Computed values

Ta2As4O15 (P21) by r2SCAN → compression modulus 35 GPa